When a surface O atom (bonded to 2 Si; 2.9 Å below the adsorbate-free surface's top heavy atom) beside reacted acetylacetone (enol) (turned into C6H11O2 (with CH3 from the slab, on Si)) on amorphous SiO2 surface at a coverage of 4.1 Si-CH3 groups per nm² (coverage 0.69 per nm²) is calculated with r2SCAN+rVV10 (remark: one small patch, and a learned potential made the glass; other products may be lower), the interatomic distance between bonded O and Si atoms is 1.61 Å.